Computed values

Compound & Symmetry & Case & Functional & Remark & Result \\
\hline
ordered Ba₀.₅Ca₁.₅Ge & Pmc2₁ & - & PBEsol & - & calculated smallest direct gap 0.168 eV \\
Hf2VCN2 & P3m1 & Ti substituting for Hf (next to 6 N), 1 in 8 & PBEsol & doubtful: the cells may differ in a second way, such as a distortion that only some of them made, so their differences needn't come from the stated change & substitution energy -0.12 eV \\
Zr₅Al₄ & P6₃/mcm & tin substitutional on aluminum (13-fold site), 1 of 16 replaced & HSE06 & - & density of states within about 0.4 eV of the Fermi level 0.611 states/eV per atom \\
K2LiSb & Cmcm & Zn substituting for Li, 1 in 8 & PBEsol & doubtful & net spin moment of the cell 0.500 μB; largest spin moment on one atom 0.036 μB \\